Calculated properties

Mn2HfSb2 (space group I4/mmm); HSEsol (remark: without LO-TO splitting); top zone-centre optical mode: 264 cm⁻¹
Au3SbO4 (space group P-43n); MACE-MPA-0 (machine-learned potential) (remark: without LO-TO splitting); top zone-centre optical mode: 539 cm⁻¹
Ni7PdPtCo3 (space group Fmmm); PET-OMat-S (machine-learned potential) (remark: without LO-TO splitting); top zone-centre optical mode: 276 cm⁻¹
SnCuNiPd (space group Pmmm), [001], [010] shear strain component = +1.2%; DFT-PBEsol (remark: without LO-TO splitting); top zone-centre optical mode: 232 cm⁻¹